We ran r²SCAN+D3(BJ) on V2S3Se (space group P3m1) (on the lattice of Cr2S3Se) and found that its mean NN distance is 2.335 Å and its average V-site bond length (6 nearest neighbors) is 2.348 Å.
We ran DFT (PBEsol) on ordered Hg<sub>2</sub>Se<sub>0.5</sub>S<sub>0.5</sub> (space group R-3m) (on the lattice of In4SeS) and found that its mean NN distance is 2.845 Å and its avg. 1NN shell distance (Hg site) is 2.993 Å.
When NaGaCl<sub>3</sub>Br (space group P1) is calculated with DFT (PBEsol) (remark: doubtful), the mean NN distance is 2.314 Å.
We ran DFT (r2SCAN) on MgLaNi<sub>2</sub>Sb<sub>2</sub> (space group P-3m1) (on the lattice of MgLaNi2As2) and found that its mean NN distance is 2.577 Å and its average Sb-site bond length (10 nearest neighbors) is 2.776 Å.
We ran DFT (PBEsol) on CrCo<sub>3</sub> (space group I4/mmm) (+1% biaxial strain in the (001) plane, other dimensions held) (remark: doubtful) and found that its mean NN distance is 2.448 Å, its shortest bond length from Cr to its first coordination sphere is 2.448 Å and its d<sub>max</sub> from Cr to its first coordination shell is 2.462 Å.
When CuBiO<sub>2</sub> (space group P2<sub>1</sub>/m) (-2.25% biaxial strain in the (001) plane, other dimensions held) is calculated with DFT (PBEsol), the mean NN distance is 1.904 Å, the shortest bond length from Bi to its first coordination sphere is 2.191 Å and the d<sub>max</sub> from Bi to its first coordination shell is 2.627 Å.
We ran rev-vdW-DF2 on CrS<sub>2</sub> (space group C2/m) (on the lattice of TiS2) and found that its mean NN distance is 2.365 Å and its average Cr-site bond length (6 nearest neighbors) is 2.365 Å.
We ran DFT (r2SCAN) on MnSi (space group P213) (on the lattice of WSi) and found that its mean NN distance is 2.467 Å and its average Mn-site bond length (13 nearest neighbors) is 2.782 Å.
When MnFePd<sub>2</sub>Ni<sub>4</sub> (space group P4/mmm) (+1% biaxial strain in the (001) plane, other dimensions held) is calculated with DFT (PBEsol), the mean NN distance is 2.563 Å, the shortest bond length from Ni to its first coordination sphere is 2.553 Å and the d<sub>max</sub> from Ni to its first coordination shell is 2.601 Å.
When Gd<sub>4</sub>BiSbN<sub>4</sub> (space group P4/mmm) (on the lattice of Gd4BiSbO4) is calculated with DFT (PBEsol), the mean NN distance is 2.479 Å and the average N-site bond length (4 nearest neighbors) is 2.216 Å.
We ran DFT (PBEsol) on Co<sub>7</sub>Au<sub>2</sub> (space group P-31m) (on the lattice of Pd7Au2) and found that its mean NN distance is 2.546 Å and its average Co-site bond length (12 nearest neighbors) is 2.752 Å.
We ran DFT (r2SCAN) on CrPd<sub>5</sub>Cu<sub>2</sub> (space group I4/mmm) (on the lattice of CrNi5Cu2) and found that its mean NN distance is 2.448 Å and its average Pd-site bond length (12 nearest neighbors) is 2.500 Å.
When FeCo<sub>2</sub>Al (space group P4/mmm) (on the lattice of FeCo2Sn) is calculated with DFT (PBEsol), the mean NN distance is 2.561 Å and the average Al-site bond length (14 nearest neighbors) is 2.730 Å.
We ran r²SCAN+D3(BJ) on GeP2O6F2 (space group P-3) (on the lattice of TiP2O6F2) and found that its mean NN distance is 1.552 Å and its average Ge-site bond length (6 nearest neighbors) is 1.877 Å.
When Mg<sub>2</sub>AlSbN<sub>4</sub> (space group Pmn2<sub>1</sub>) (+1.5% uniaxial strain along [001], other dimensions held) is calculated with hybrid DFT (HSE06), the mean NN distance is 1.955 Å, the shortest bond length from Mg to its first coordination sphere is 2.068 Å and the d<sub>max</sub> from Mg to its first coordination shell is 2.129 Å.
We ran DFT (r2SCAN) on LaYTi<sub>2</sub>O<sub>6</sub> (space group P4/mmm) (on the lattice of LaYSc2O6) and found that its mean NN distance is 2.166 Å and its average Ti-site bond length (6 nearest neighbors) is 2.013 Å.